Calculated properties

## Mg<sub>3</sub>STe<sub>2</sub> (P-3m1)
HSE06 results
computed E<sub>g</sub>: 1.12 eV

## NbRu3Si4 (R3), on the lattice of NbCo3Si4
optB88-vdW results
computed E<sub>g</sub>: 0.00 eV

## KFrF<sub>2</sub> (R-3m)
r2SCAN+D3(BJ) results
computed E<sub>g</sub>: 5.86 eV

## TiAg<sub>4</sub>Te<sub>2</sub>S<sub>2</sub> (C2)
B3LYP+SOC results
computed E<sub>g</sub>: 2.23 eV

## Ba2Cu (C2/m)
PBEsol results
computed E<sub>g</sub>: 0.00 eV

## Cd<sub>2</sub>ZnC<sub>3</sub>N<sub>6</sub> (C2/m)
HSE06 results
computed E<sub>g</sub>: 3.53 eV

## CuAu-ordered GaAlN2 (P-4m2), +1.12% shear strain between [100] and [001]
PBEsol+D3(BJ) results
computed E<sub>g</sub>: 2.97 eV

## BiTeO (I4/mmm)
HSE06 results
remark: doubtful
computed E<sub>g</sub>: 0.36 eV